Simulation summary

Pb on the Cu site in Cu3AsS4 (space group P-43m, no. 215) (1 of 12 replaced) was studied in GGA-PBEsol, where its average nearest-neighbor distance at the 4-coordinate dopant site equals 2.764 angstrom and its change in average atomic volume equals 5.106 %. Within HSE06, Au on the Mo site in strontium molybdate (space group C2/c, no. 15) (1 of 4 replaced) (remark: doubtful: two programs disagree under PBEsol) is found to have an average nearest-neighbor distance at the 4-coordinate dopant site of 1.917 angstrom and a change in average atomic volume of 2.083 %. Sb on the Zn site in Zn3BeSe4 (space group P-43m, no. 215) (1 of 12 replaced) was studied in r²SCAN, where its average nearest-neighbor distance at the 4-coordinate dopant site equals 2.793 angstrom and its change in average atomic volume equals 3.153 %. I on the S site (site 1 of 6) in Zn7CdS6Se2 (space group Cm, no. 8) (1 of 12 replaced) was studied in r²SCAN (remark: doubtful: the cell, or its vacuum, may be too small for this result), where its average nearest-neighbor distance at the 4-coordinate dopant site equals 2.905 angstrom. As on the Cu site in Cu2La2O5 (space group Pbam, no. 55) (1 of 8 replaced) was studied in r²SCAN (remark: doubtful: the result may have an error that comes from the set-up or the analysis), where its average nearest-neighbor distance at the 4-coordinate dopant site equals 1.887 angstrom. Within r²SCAN, Ge on the As site (site 5 of 6) in Ga4In3PAs6 (space group Cm, no. 8) (5.56% Ge substitution) (remark: doubtful: the k-mesh, or the interpolation on it, may be too coarse) is found to have an average nearest-neighbor distance at the 4-coordinate dopant site of 2.528 angstrom. As substituting for Mg in orthorhombic MgGeN2 (space group Pna21) (25% As) was studied in r²SCAN (remark: doubtful: the cells may differ in a second way, such as a distortion that only some of them made, so their differences needn't come from the stated change), where its average nearest-neighbor distance at the 4-coordinate dopant site equals 2.307 angstrom. Within GGA-PBEsol, In on the Sb site in Pt5CaSb (space group P-1, no. 2) (1 of 6 replaced) is found to have an average nearest-neighbor distance at the 4-coordinate dopant site of 2.672 angstrom and a change in average atomic volume of 0.079 %. Ru substituting for Sb in In4N2PSb (space group Amm2) (1 in 4) was studied in r²SCAN, where its average nearest-neighbor distance at the 4-coordinate dopant site equals 2.603 angstrom and its change in average atomic volume equals -3.647 %. Within r²SCAN, Bi on the Cu site in CuBa2O3 (space group Immm, no. 71) (11.1% Bi substitution) (remark: doubtful: the cells may differ in a second way, such as a distortion that only some of them made, so their differences needn't come from the stated change) is found to have an average nearest-neighbor distance at the 4-coordinate dopant site of 2.191 angstrom and a change in average atomic volume of 2.107 %. Within r²SCAN+rVV10, Ca on the Ga site in h-gallium(II) telluride (1 of 16 replaced) is found to have an average nearest-neighbor distance at the 4-coordinate dopant site of 2.972 angstrom and a change in average atomic volume of 0.832 %. Na on the Si site in alpha-quartz silicon dioxide (space group P3_221, no. 154) (11.1% Na substitution) was studied in r²SCAN (remark: doubtful: the cells may differ in a second way, such as a distortion that only some of them made, so their differences needn't come from the stated change), where its average nearest-neighbor distance at the 4-coordinate dopant site equals 2.254 angstrom and its change in average atomic volume equals 7.544 %. Within HSE06+D3, Y on the In site (site 1 of 2) in epsilon-indium monoselenide (space group P-6m2, no. 187) (25% Y substitution) is found to have an average nearest-neighbor distance at the 4-coordinate dopant site of 2.865 angstrom and a change in average atomic volume of 3.046 %. Se on the Cu site (site 1 of 2) in kesterite copper zinc tin sulfide (1 of 8 replaced) was studied in r²SCAN (remark: doubtful: a label or description may not fit the structure that was computed), where its average nearest-neighbor distance at the 4-coordinate dopant site equals 2.697 angstrom. Within r²SCAN, Cl on the C site (site 3 of 8) in 24R-silicon carbide (12.5% Cl substitution) (remark: doubtful: the result may have an error that comes from the set-up or the analysis) is found to have an average nearest-neighbor distance at the 4-coordinate dopant site of 2.820 angstrom. Within r²SCAN, In on the Cd site (site 1 of 3) in Zn2Cd3S4Te (space group C2, no. 5) (1 of 9 replaced) (remark: doubtful: the k-mesh, or the interpolation on it, may be too coarse) is found to have an average nearest-neighbor distance at the 4-coordinate dopant site of 2.744 angstrom. Within r²SCAN, B on the Ga site in Al3GaN2P2 (space group P3m1, no. 156) (1 of 4 replaced) (remark: doubtful: a label or description may not fit the structure that was computed) is found to have an average nearest-neighbor distance at the 4-coordinate dopant site of 1.779 angstrom. Al on the Cd site in chalcopyrite cadmium tin arsenide (1 of 8 replaced) was studied in r²SCAN, where its average nearest-neighbor distance at the 4-coordinate dopant site equals 2.501 angstrom. Within r²SCAN, Sn substituting for Sb (site 4 of 4) in Ga5Al2Sb7 (space group I-4m2) (14.3% Sn) (remark: doubtful: the k-mesh, or the interpolation on it, may be too coarse) is found to have an average nearest-neighbor distance at the 4-coordinate dopant site of 2.693 angstrom. Within HSE06, Bi on the Te site in a sheet of TeSe2 (1 of 12 replaced) is found to have an average nearest-neighbor distance at the 4-coordinate dopant site of 2.967 angstrom. Within GGA-PBEsol, Cu on the Co site in Co2UGe2 (space group I4/mmm, no. 139) (1 of 10 replaced) is found to have an average nearest-neighbor distance at the 4-coordinate dopant site of 2.333 angstrom. Sb on the Zn site in ZnSrBaAs2 (space group Cmc2_1, no. 36) (1 of 6 replaced) was studied in r²SCAN (remark: doubtful: the result may have an error that comes from the set-up or the analysis), where its average nearest-neighbor distance at the 4-coordinate dopant site equals 2.942 angstrom. Within r²SCAN, Lu on the Ag site in chalcopyrite silver gallium telluride (1 of 8 replaced) is found to have an average nearest-neighbor distance at the 4-coordinate dopant site of 2.872 angstrom and a change in average atomic volume of 3.036 %. Within r²SCAN, Ir substituting for V in tetragonal scheelite BiVO4 (space group I41/a) (1 in 4) is found to have an average nearest-neighbor distance at the 4-coordinate dopant site of 1.925 angstrom. Ni substituting for Zn in chalcopyrite ZnGeAs2 (space group I-42d) (25% Ni) was studied in r²SCAN (remark: doubtful: the cells may be in different spin or electronic states, so their differences needn't come from the stated change), where its average nearest-neighbor distance at the 4-coordinate dopant site equals 2.282 angstrom. Within r²SCAN, Pb on the Cu site in SnCuScS3 (space group P2_1/m, no. 11) (1 of 6 replaced) (remark: doubtful: a label or description may not fit the structure that was computed) is found to have an average nearest-neighbor distance at the 4-coordinate dopant site of 2.915 angstrom.